With DFT (PBEsol), we obtain for SrAl2O4 (P21) (-1.5% biaxial strain in the (100) plane) an electron effective mass of 0.41 m_0.